Calculated properties

harmonic transition-state theory on optB88-vdW//rev-vdW-DF2 gives the elementary step CH3OH* → CH2OH* + H* over Ru(0001) in the presence of 1.3 adsorbed PhEt molecules per nm² (1.59 nm² cell, PhEt: ethylbenzene) (remark: the same calculation in rev-vdW-DF2 missed its lab check on clean surfaces' barriers; any barrier to entering the layer is left out) a common logarithm of the reaction probability per surface collision from the gas phase at 300 °C, layer blocking not included of -4.9.
ωB97M-V//ωB97X-D3(BJ) gives gaseous RuCl2(CO) (name: carbonyldichlororuthenium) (remark: the singlet is spin-contaminated, so the true gap may differ much) a singlet–triplet electronic energy gap (ES − ET) of 0.25 eV.
a collision-limit estimate on PBE0-D3(BJ) gives the gas-phase reaction SbEt3 → SbEt2 + Et (remark: not checked against measurements) a log10(k∞,max/s⁻¹) at 200 °C of -4.8, a log10(k∞,max/s⁻¹) at 300 °C of -0.4 and a log10(k∞,max/s⁻¹) at 400 °C of 2.6.
B3LYP-D4/C-PCM with no outer waters gives aqueous [Ru(C5H10NO2S)(H2O)3]²⁺ (octahedral, doublet, ligand bound by 1 amine N, 1 carboxyl O and 1 thioether S; ligand, in any protonation state: L-methioninate) a highest harmonic vibrational frequency of 3797 cm-1.
r2SCAN+rVV10 with PBEsol's Born charges and ε∞ gives rutile TiO2 with 1 Mg for Ti and 1 O vacancy in 8 formula units (lowest arrangement found, stress-free, space group Cm, the ideal rutile cell's axes a ≤ b, single domain at 0 K and fixed strain) (remark: this method missed its lab check; undoped rutile TiO2 comes out much too soft) an εr along c between E = −1 and +1 MV/cm of 93.3, a change in c-axis polarization on applying 1 MV/cm along c with the stiffer polarity of 7.92 μC/cm2, a charged energy density at 1 MV/cm along c, in the less polarisable sense of 3.80 J/cm³, an induced polarization at 1 MV/cm in the softer direction along the c axis of 8.43 μC/cm2 and a volumetric energy density stored on charging to 1 MV/cm along c with the softer bias polarity of 4.12 J/cm³.
B3LYP-D4/C-PCM predicts that the third intermediate in the aqueous cleavage of the Si-N bond of Si(NH2)2F-NH2 (a cluster model of silicon nitride) by H3PO4 (3 further explicit waters, etchant at 1 mol/L, associative path; at this point: adduct) has a Si–N distance to the leaving group of 1.947 Å.
PBEsol + non-self-consistent spin-orbit coupling on rescaled r2SCAN geometries predicts that a free-standing 0.41 nm thick (110) film of RuSi (Pm-3m) (2 atomic layers) has a Fermi-level DOS per atom of 0.744 states/(eV atom).
r2SCAN meta-GGA gives an added Al atom (bonded to 1 O at 1.86 Å and 5 N at 2.02 to 2.10 Å; in the electrode's outer plane against the amorphous HfO2) at Al on Ti's site (in the electrode's outer plane against the amorphous HfO2) in a stack of pair of (001) TiN electrodes separated by amorphous HfO2 and amorphous SiO2 (stack enriched in O by 1.7 atoms/nm²) (remark: one small model of the interface) a ground-state net Bader charge on the aluminum atom of 2.55 e.
r2SCAN+rVV10 gives initially bare InP(110), after adsorbing 10.9 H per nm² (1.47 nm² cell) (remark: a rebuilt layer, which a real surface needn't reach) an average Bader charge on added H atoms coordinated to 1 In of -0.34 e and an average H–In bond length of added H bonded to 1 In of 1.728 Å.
r2SCAN+rVV10 gives the band of the Ga-O stretch of OH bonded to Ga (one mode per cell) at the reacting site after the step H2O(g) → OH* + H* (at two bonded surface atoms (bare Ga and bare N)) on clean GaN(10-10) (1.3 nm² cell) (remark: the product may have lower forms) a harmonic vibrational frequency of 663 cm-1 and a harmonic frequency with H replaced by D of 676 cm-1.
r2SCAN meta-GGA predicts that O at the N position (ON) in zinc-blende BN (net spin 0 μB at charge +1 and 1 μB at charge 0) (remark: one charge is never the lowest (negative U); from an extrapolated curve; such values missed their lab check) has a Franck–Condon energy EFC in final charge state 0, from the ground-state geometry of initial charge state +1 of 0.82 eV and a S (q = 0, from the q = +1 geometry) of 12.
one-shot HSE06 on r2SCAN+rVV10 orbitals and geometries predicts that a substrate-free film of 16 cation layers cut parallel to (11-20) from a wurtzite-type AlN crystal (P63mc) (bare) (remark: not checked against measurements; the k-mesh can miss a band edge) has an energy from the valence band maximum to the vacuum level (average of both surfaces) of 6.71 eV, an electron affinity averaged over both surfaces of 2.21 eV and a computed electronic band gap (counting any surface states) of 4.5 eV.
B2GP-PLYP-D3(BJ)//ωB97X-D3(BJ) predicts that dissociative electron attachment to gas-phase AsH(NH2) yielding H⁻ and As(NH2) (remark: not checked against measurements; a ground state's spin is unsure) has a thermodynamic energy threshold E_thr at 0 K of 2.30 eV.
harmonic transition-state theory on r2SCAN+rVV10//rev-vdW-DF2 gives AlH2(N(CH3)2)(a) → AlH(N(CH3)2)(a) + H(a) on IrAl (110) with Al/Ir termination (remark: the same calculation in rev-vdW-DF2 missed its lab check on barriers) a log10 of the fraction of gas-phase collisions with the surface that lead to reaction at 300 °C of 0.0.
rev-vdW-DF2 gives the SiCH3 adsorbate on the Si termination of hexagonal MoSi2(10-11) a net atoms-in-molecules (AIM) charge of the adsorbate of 0.09 e, a ΔΦ_ads at an area of 1.07 nm² per adsorbate of -0.40 eV and a highest harmonic wavenumber of the adsorbate of 3029 cm-1.
rev-vdW-DF2 predicts that the TaN(10-11) surface reaction Ta(NH2)F4* → Ta(NH)F4* + H* (ε phase, N-terminated slab) has a TS N···H distance (bond cleavage) of 1.41 Å, an imaginary frequency of the transition state (magnitude, rigid slab) of 1608 cm-1, a net adsorbate charge at the transition state from Bader analysis of -0.79 e and a ZPE correction to Ea,fwd of -0.17 eV.
HSE06 on r2SCAN geometries predicts that an O atom (bonded to 3 Ga and 1 Zn; 3.54 Å from the defect) at an O vacancy holding one H (charge +1; as H on metal; the missing O was bonded to 1 In and 2 Ga; nearest metals Ga at 1.7 Å, In at 2.0 Å, Ga at 2.8 Å, Ga at 2.9 Å and Ga at 3.3 Å) in amorphous In-Ga-Zn-O (In:Ga:Zn = 2:3:1) (remark: such values missed their lab check; a learned potential made the glass) has a C_Q(¹⁷O) of -1.75 MHz.
scalar-relativistic r2SCAN predicts that a single gas-phase pair of neutral Ta and Re atoms (lowest electronic state found, the interaction energy over the bare nuclei's repulsion) (remark: not checked against measurements; lacks spin-orbit coupling, which matters here) has a screening function at an interatomic distance of 1.1 Å of 0.00217, a screening function at an interatomic distance of 1.2 Å of 0.00139, a screening function at an interatomic distance of 1.3 Å of 0.000860, a screening function at an interatomic distance of 1.4 Å of 0.000503, a screening function at an interatomic distance of 1.5 Å of 0.000262 and a screening function at an interatomic distance of 1.6 Å of 0.000105.
RPBE ΔSCF on r2SCAN+rVV10 geometries predicts that a surface W atom (bonded to 10 W, and to Cl and Hf of the adsorbate; level with the adsorbate-free surface's top heavy atom) beside reacted HfCp2Cl2 (split into C10H9ClHf (on W), H (on W) and Cl (on W)) on bare W(110) surface (coverage 0.88 per nm²) (remark: its lab check passed, but had no case like this; other products may be lower) has an EB(W 4f7/2) (EF = 0, calibrated to one experimental line) of 31.23 eV and a W 4f7/2 core-level shift with respect to the substrate line of -0.16 eV.
BEEF-vdW on rescaled rev-vdW-DF2 geometries predicts that one Pt atom filling a single Rh vacancy 2.3 Å beneath the Al/Rh-terminated (110) facet of RhAl (remark: the same calculation in rev-vdW-DF2 missed its lab check on pure metals) has a substitutional energy of Pt at the Rh site (μ_Pt and μ_Rh from the pure solids) of 0.17 eV and an E_seg (vs. equivalent site 4.3 Å deep, negative when this site is preferred) of -0.19 eV.
PBE0-D3(BJ)//ωB97X-D3(BJ) gives the gas-phase dissociative ionization e⁻ + Hdmamp → dmamp⁺ (rearranged) + H + 2 e⁻ (parent molecule: 1-dimethylamino-2-methyl-2-propanol, dmamp: 1-dimethylamino-2-methyl-2-propoxyl radical) a thermodynamic energy threshold E_thr at 0 K of 9.06 eV.
harmonic transition-state theory on r2SCAN+rVV10//rev-vdW-DF2 gives SiClOCH3* → SiOCH3* + Cl* on the Si-terminated TaSi2(10-12) surface (remark: the same calculation in rev-vdW-DF2 missed its lab check on barriers) a log10(kf/s⁻¹) at 200 °C of 8.6, a log10(kf/s⁻¹) at 300 °C of 9.4, a log10(kf/s⁻¹) at 400 °C of 10.0 and a log10 kb (s⁻¹ per site, unit coverages) at 300 °C of 4.4.
HSE06 hybrid DFT gives the N-F pair (NO–FO) in c-In2O3 (charge +1, spin 1/2, about C1 symmetry, nucleus: N with 4 In at 2.11 to 2.54 Å, part of the defect and with the most spin) a local p-channel spin population (PAW-sphere projection) of 0.536 electrons.
r2SCAN meta-GGA gives O replacing As near the interface of Al2O3 on As-terminated In0.5Ga0.5As(001) (4.4 Å into the In0.5Ga0.5As from interface 1, the upper As-terminated (001) face of In0.5Ga0.5As against Al2O3) (remark: one site in one model; one charge is only metastable; the same calculation in HSE06 missed its lab check) an E(+1/0) − EV, with EV of In0.5Ga0.5As of 0.42 eV.
r2SCAN+rVV10 gives a surface Hf atom (bonded to 6 O, and to F of the adsorbate; 3.1 Å below the adsorbate-free surface's top heavy atom) beside intact adsorbed SiF4 on amorphous HfO2 with 6.7 OH per nm² (coverage 0.84 per nm²) (remark: one small patch, and a learned potential made the glass) a length of the shortest hafnium–oxygen bond of 2.04 Å, a longest Hf–O bond of 2.23 Å and a Hf–F(ads) bond length of 2.17 Å.
CCSD(T)//ωB97X-D3(BJ) gives the gas-phase dissociative ionization e⁻ + FeI → Fe + I⁺ + 2 e⁻ (remark: not checked against measurements; includes a large, rough spin-orbit shift; a ground state's spin is unsure) a thermodynamic energy threshold E_thr at 0 K of 12.35 eV.
DD-RSH-CAM gives the W interstitial (W_i) in cubic SrTiO3 (Pm-3m, #221) (remark: a lower state may be missing; a further charge may be stable; this method missed its lab check) a most positive thermodynamically stable charge state of 6 e and a minimum stable charge state of 0.00 e.
PBE0-D3(BJ)/SMD//B3LYP-D4 gives aqueous Si–N bond cleavage in Si(OH)3-NH2 (Si3N4 cluster model) by H2O with the assistance of H3PO4 (3 further explicit waters, etchant at 1 mol/L, associative path) (remark: this method missed its lab check; ωB97M-V's Si-N barriers are far below those from measured etch rates) a maximum Gibbs energy rise from the reactants or any on- or off-path minimum to a later transition state at 25 °C of 47.0 kJ mol⁻¹ and a log₁₀(k_TST/s⁻¹) per bond (25 °C, [etchant] = 1 M) of 4.6.
HSE06-D3(BJ)//r2SCAN+rVV10 predicts that the reaction Zr* + F* + C2H6(g) → Zr(C2H5)* + HF(g) at a top Zr atom (originally bonded to 6 F) on β-phase ZrF4(-111) (1.80 nm² cell) (remark: not checked against measurements) has a reaction energy of ligand uptake of 2.27 eV.
r2SCAN+rVV10 predicts that the reaction O-SiHMe2* + H → O-SiMe2* + H2 (hydrogen abstraction by a radical; following O-H* + SiH2Me2 → O-SiHMe2* + H2; the grafted Si is bonded to one O of the surface) on hydroxylated α-cristobalite SiO2(101) (single silanols, 4.9 OH/nm²) (1.63 nm² cell) (remark: not checked against measurements; no saddle was found) has an activation barrier (from the start of the path) of 0.00 eV and an overall barrier Eb (biggest climb from any state to a downstream state, up to and including desorption) of 0.04 eV.
rev-vdW-DF2 predicts that the band of the wag of SiH2 bonded to I and N (one mode per cell) at the reacting site after the step N-H* + SiH2I2 → N-SiH2I* + HI on β-Si3N4(0001) (NH2: 6.0 nm⁻², NH: 6.0 nm⁻²) (1.5 nm² cell) (remark: such values missed their lab check in r2SCAN+rVV10; the product may have lower forms) has a harmonic vibrational frequency of 818 cm-1.
scalar-relativistic r2SCAN gives a single gas-phase pair of neutral Y and Zr atoms (lowest electronic state found, spin-unrestricted) a number of excess majority-spin electrons at a distance of 0.3 Å of 1, a number of excess majority-spin electrons at a distance of 0.35 Å of 1, a number of excess majority-spin electrons at a distance of 0.4 Å of 1, a number of excess majority-spin electrons at a distance of 0.45 Å of 1, a number of excess majority-spin electrons at a distance of 0.5 Å of 1 and a number of excess majority-spin electrons at a distance of 0.6 Å of 1.